Simulation summary

## CdGeNSb [P3m1, trigonal], with the lattice vectors of CdTiNSb
PBE results
remark: doubtful
electronic DOS in a window of about ±0.2 eV centered on the Fermi energy: 0.052 states/eV per atom

## NbSiC2 [P3m1, trigonal]
WC results
electronic DOS in a window of about ±0.2 eV centered on the Fermi energy: 0.383 states/eV per atom

## IrCo4 [I4/mmm, tetragonal]
PBE results
electronic DOS in a window of about ±0.2 eV centered on the Fermi energy: 1.323 states/eV per atom
electron spin polarization in an energy window around E_F: -31.88 %
largest local spin magnetic moment μ_spin: 1.663 μB

## RuSi (ruthenium monosilicide) [Pm-3m, cubic], with the lattice vectors of CoSi
PW91 results
electronic DOS in a window of about ±0.2 eV centered on the Fermi energy: 0.100 states/eV per atom

## SiGe [P63/mmc, hexagonal]
LDA (VWN) results
electronic DOS in a window of about ±0.2 eV centered on the Fermi energy: 0.348 states/eV per atom
average band velocity magnitude at E_F: 11.69 10⁵ m/s

## Y3GaP4 [Pm-3m, cubic], with the lattice vectors of Y3InP4
WC results
remark: doubtful
electronic DOS in a window of about ±0.2 eV centered on the Fermi energy: 0.304 states/eV per atom

## Cr3GaB4 [Pmmm, orthorhombic]
PBE results
electronic DOS in a window of about ±0.2 eV centered on the Fermi energy: 0.572 states/eV per atom

## TaSe2, sheet, +0.75% uniaxial strain along a shortest lattice vector
PBE results
electronic DOS in a window of about ±0.2 eV centered on the Fermi energy: 0.810 states/eV per atom
strain energy: 0.512 meV/atom
uniaxial membrane stress (negative in compression): 0.633 N/m

## Mn2CoPt [P4/mmm, tetragonal]
WC results
electronic DOS in a window of about ±0.2 eV centered on the Fermi energy: 0.527 states/eV per atom
average band velocity magnitude at E_F: 3.437 10⁵ m/s
electron spin polarization in an energy window around E_F: 73.75 %
largest local spin magnetic moment μ_spin: 3.369 μB

## GePbCSn [P3m1, trigonal]
PBE results
electronic DOS in a window of about ±0.2 eV centered on the Fermi energy: 0.550 states/eV per atom
average band velocity magnitude at E_F: 6.117 10⁵ m/s

## CaBi2Pb [P4/mmm, tetragonal], with the lattice vectors of LaBi2Pb
WC results
electronic DOS in a window of about ±0.2 eV centered on the Fermi energy: 0.578 states/eV per atom
average band velocity magnitude at E_F: 6.888 10⁵ m/s

## GeReSe4 [P3m1, trigonal], P = 0.5 GPa
rev-vdW-DF2 results
electronic DOS in a window of about ±0.2 eV centered on the Fermi energy: 0.628 states/eV per atom
electron spin polarization in an energy window around E_F: 55.06 %
largest local spin magnetic moment μ_spin: 0.682 μB

## NiAs-type aluminum arsenide [P63/mmc, hexagonal]
PW91 results
electronic DOS in a window of about ±0.2 eV centered on the Fermi energy: 0.210 states/eV per atom
average band velocity magnitude at E_F: 6.438 10⁵ m/s

## Ru3Cu4Al3 [Pm, monoclinic], P = 2.5 GPa
PBEsol results
electronic DOS in a window of about ±0.2 eV centered on the Fermi energy: 0.492 states/eV per atom

## ReSSe [P63mc, hexagonal], P = 3 GPa
LDA results
electronic DOS in a window of about ±0.2 eV centered on the Fermi energy: 0.687 states/eV per atom

## NiAs-type titanium arsenide [P63/mmc, hexagonal]
optB86b-vdW results
electronic DOS in a window of about ±0.2 eV centered on the Fermi energy: 0.827 states/eV per atom
average band velocity magnitude at E_F: 2.906 10⁵ m/s

## AuLiZn2 [Fm-3m, cubic], with the lattice vectors of AuScZn2
PBEsol results
electronic DOS in a window of about ±0.2 eV centered on the Fermi energy: 0.278 states/eV per atom
average band velocity magnitude at E_F: 11.84 10⁵ m/s

## B2 PdCu
PBE results
remark: doubtful
electronic DOS in a window of about ±0.2 eV centered on the Fermi energy: 0.684 states/eV per atom

## Heusler Rh2CuSn [Fm-3m, cubic], +3.6% equibiaxial strain in (001)
PBEsol results
electronic DOS in a window of about ±0.2 eV centered on the Fermi energy: 0.376 states/eV per atom
average band velocity magnitude at E_F: 5.432 10⁵ m/s
strain energy: 22.54 meV/atom
average in-plane normal stress (+ tensile, − compressive): 7.246 GPa

## La2Au2GePb [P3m1]
PBE results
remark: doubtful
electronic DOS in a window of about ±0.2 eV centered on the Fermi energy: 0.134 states/eV per atom

## HfVSiGe [Pmm2, orthorhombic], P = 10 GPa
WC results
electronic DOS in a window of about ±0.2 eV centered on the Fermi energy: 0.482 states/eV per atom

## Sr2MoO4 [I4/mmm, tetragonal], P = 6 GPa
PBE results
electronic DOS in a window of about ±0.2 eV centered on the Fermi energy: 0.353 states/eV per atom

## HfTiSi2 [P21/m, monoclinic], +0.8% equibiaxial strain in (001)
LDA results
electronic DOS in a window of about ±0.2 eV centered on the Fermi energy: 0.276 states/eV per atom

## Pd (palladium)
r²SCAN+rVV10 results
electronic DOS in a window of about ±0.2 eV centered on the Fermi energy: 2.037 states/eV per atom
average band velocity magnitude at E_F: 2.972 10⁵ m/s

## TaWN2 [Pmm2, orthorhombic], with the lattice vectors of VWN2
PBE results
electronic DOS in a window of about ±0.2 eV centered on the Fermi energy: 0.339 states/eV per atom

## ZrNbF6 [Fm-3m, cubic]
PW91 results
electronic DOS in a window of about ±0.2 eV centered on the Fermi energy: 1.064 states/eV per atom

## PtBi2 (platinum dibismuthide) [P-3m1, trigonal], relaxed from P-3m1
PBEsol results
electronic DOS in a window of about ±0.2 eV centered on the Fermi energy: 0.631 states/eV per atom

## TiReSe4 [P-6m2, hexagonal], with the lattice vectors of WReSe4
vdW-DF-cx results
electronic DOS in a window of about ±0.2 eV centered on the Fermi energy: 0.822 states/eV per atom
largest local spin magnetic moment μ_spin: 0.000 μB

## TlCu4S3 [P4/mmm]
PBE results
electronic DOS in a window of about ±0.2 eV centered on the Fermi energy: 0.488 states/eV per atom

## B1 hafnium nitride
PBE results
electronic DOS in a window of about ±0.2 eV centered on the Fermi energy: 0.303 states/eV per atom
average band velocity magnitude at E_F: 10.94 10⁵ m/s

## LaNiLi [P-62m, hexagonal], uniaxial strain ε = -2.4% along [0001]
PBE results
electronic DOS in a window of about ±0.2 eV centered on the Fermi energy: 0.633 states/eV per atom
strain energy: 1.937 meV/atom
uniaxial stress (tension positive): -1.150 GPa

## Fe4N [Pm-3m], -0.5% uniaxial strain along [001]
PBEsol results
electronic DOS in a window of about ±0.2 eV centered on the Fermi energy: 1.196 states/eV per atom
electron spin polarization in an energy window around E_F: -35.35 %
largest local spin magnetic moment μ_spin: 2.944 μB
strain energy: 0.157 meV/atom
uniaxial stress (tension positive): -1.206 GPa
experimental value: unstrained Fe4N (γ' antiperovskite, Pm-3m): ordered moment 2.98 μB (for Fe, corner site Fe I)